Calculated properties

When B1 indium(III) nitride is calculated with GGA-PBE, the mean density of states in a window of roughly ±0.4 eV centred on EF is 0.025 states/eV per atom.
When Fe2Co3Pt3 in P-4m2, #115 is calculated with GGA-PBEsol, the mean density of states in a window of roughly ±0.4 eV centred on EF is 0.960 states/eV per atom, the electron spin polarization in an energy window around EF is -37.88 % and the largest atomic spin magnetic moment is 2.932 μB.
When a Mo substitutional on Nb in cubic niobium(IV) carbide (on 1 of 16 sublattice sites) is calculated with DFT-LDA, the mean density of states in a window of roughly ±0.4 eV centred on EF is 0.382 states/eV per atom.
When Nb4CN3 in Fmm2 is calculated with WC, the mean density of states in a window of roughly ±0.4 eV centred on EF is 0.347 states/eV per atom.
We ran GGA-PBE on a Nb substitutional on Hf in ordered Hf0.5Ti0.5Te2 in P-3m1, #164 (on 1 of 4 sublattice sites) and found that its mean density of states in a window of roughly ±0.4 eV centred on EF is 0.419 states/eV per atom.
When WTi4C5 in R-3m, #166 is calculated with r²SCAN, the mean density of states in a window of roughly ±0.4 eV centred on EF is 0.226 states/eV per atom.
When Ta3SiC4 in P-43m, #215 is calculated with GGA-PBEsol, the mean density of states in a window of roughly ±0.4 eV centred on EF is 0.541 states/eV per atom.
When Pd3Pt2NiSi2Ge in Pm, #6 is calculated with revTPSS, the mean density of states in a window of roughly ±0.4 eV centred on EF is 0.249 states/eV per atom.
When TaAl in R-3m, #166 is calculated with GGA-PBE, the mean density of states in a window of roughly ±0.4 eV centred on EF is 0.702 states/eV per atom.
We ran GGA-PBE on Mo4SOSe3Te3 in Pm, #6 and found that its mean density of states in a window of roughly ±0.4 eV centred on EF is 0.323 states/eV per atom.
We ran r²SCAN on a Zn substitutional on Ti in B2 RuTi (12.5% Zn doping) and found that its mean density of states in a window of roughly ±0.4 eV centred on EF is 0.338 states/eV per atom.
We ran GGA-PBE on Sn substituting for W in VWN2 in Pmm2 (25% Sn) (remark: doubtful: the average over energy may be far from the value at the Fermi level itself, and can even change the other way) and found that its mean density of states in a window of roughly ±0.4 eV centred on EF is 0.414 states/eV per atom.
When a Ti substitutional on Hf in C40 HfSn2 (11.1% Ti doping) is calculated with r²SCAN+SOC, the mean density of states in a window of roughly ±0.4 eV centred on EF is 0.398 states/eV per atom.
When a Zr substitutional on Ti in ordered Hf0.5Ti0.5GeSi in F222, #22 (on 1 of 6 sublattice sites) is calculated with rev-vdW-DF2, the mean density of states in a window of roughly ±0.4 eV centred on EF is 0.357 states/eV per atom.
When a Co substitutional on Ni in PdNi in P-6m2, #187 (on 1 of 18 sublattice sites) is calculated with r²SCAN (remark: doubtful: the cells may be in different spin or electronic states, so their differences needn't come from the stated change), the mean density of states in a window of roughly ±0.4 eV centred on EF is 1.176 states/eV per atom, the electron spin polarization in an energy window around EF is -70.40 %, the total spin moment per cell is 20.67 μB and the largest atomic spin magnetic moment is 2.217 μB.
When a Mo substitutional on Ti in ordered Hf0.4Zr0.2Ti0.4N in C2/m, #12 (on 1 of 6 sublattice sites) is calculated with GGA-PBEsol, the mean density of states in a window of roughly ±0.4 eV centred on EF is 0.366 states/eV per atom.
We ran optB86b-vdW on TaW2Mo2C5 in P3m1 and found that its mean density of states in a window of roughly ±0.4 eV centred on EF is 0.294 states/eV per atom.
We ran r²SCAN on neutral H at an interstitial site in GeC (germanium carbide) in Imm2, #44 (supercell of 30 atoms) and found that its mean density of states in a window of roughly ±0.4 eV centred on EF is 0.247 states/eV per atom.
When Zn substituting for Co in fluorite-type CoSi2 in Fm-3m (1 in 8) is calculated with AM05, the mean density of states in a window of roughly ±0.4 eV centred on EF is 0.241 states/eV per atom.
When MgZrRuGa in F-43m, #216 is calculated with GGA-PBEsol, the mean density of states in a window of roughly ±0.4 eV centred on EF is 0.580 states/eV per atom.
When a neutral Al vacancy (site 2 of 6) in Ta2WMoAl12 in Pmmm (32-atom cell) is calculated with LAK (remark: doubtful), the mean density of states in a window of roughly ±0.4 eV centred on EF is 0.211 states/eV per atom.
When Ga4NAs3 in Cm, #8 is calculated with GGA-PBEsol, the mean density of states in a window of roughly ±0.4 eV centred on EF is 0.078 states/eV per atom.
We ran r²SCAN+SOC on PdSe (palladium monoselenide) in P42/m, #84 (remark: doubtful: the average over energy may be far from the value at the Fermi level itself, and can even change the other way) and found that its mean density of states in a window of roughly ±0.4 eV centred on EF is 0.166 states/eV per atom.
We ran optB88-vdW on Ti4CN3 in R-3m, #166 and found that its mean density of states in a window of roughly ±0.4 eV centred on EF is 0.366 states/eV per atom.
When a Pt substitutional on Rh in Ru4Rh in P63/mmc, #194 (25% Pt doping) is calculated with r²SCAN, the mean density of states in a window of roughly ±0.4 eV centred on EF is 0.934 states/eV per atom.
When neutral N at an interstitial site in Al2Cu in P-3m1, #164 (supercell of 27 atoms) is calculated with GGA-PBEsol, the mean density of states in a window of roughly ±0.4 eV centred on EF is 0.288 states/eV per atom.
We ran r²SCAN on a Nb substitutional on Ti in D022 titanium trialuminide (on 1 of 9 sublattice sites) and found that its mean density of states in a window of roughly ±0.4 eV centred on EF is 0.382 states/eV per atom.
When a neutral In vacancy defect (11-fold site) in RbAu4In6 in P-6m2, #187 (supercell of 33 atoms) is calculated with optB88-vdW (remark: doubtful), the mean density of states in a window of roughly ±0.4 eV centred on EF is 0.354 states/eV per atom.
We ran AM05 on neutral H at an interstitial site in face-centered cubic platinum (supercell of 27 atoms) and found that its mean density of states in a window of roughly ±0.4 eV centred on EF is 1.479 states/eV per atom.
We ran MS2 on a Bi substitutional on Mo in TaWMoN3 in R3, #146 (on 1 of 4 sublattice sites) and found that its mean density of states in a window of roughly ±0.4 eV centred on EF is 0.401 states/eV per atom.
We ran r²SCAN on InGa2N2Sb in Cm, #8 and found that its mean density of states in a window of roughly ±0.4 eV centred on EF is 0.180 states/eV per atom.
When ordered Hf0.5Zr0.5Nb2CN2 in C2/m, #12 is calculated with r²SCAN, the mean density of states in a window of roughly ±0.4 eV centred on EF is 0.348 states/eV per atom and the energy of mixing ΔE_mix (reference states: ZrNb2CN2 and HfNb2CN2, both in space group Immm) is -0.312 meV atom⁻¹.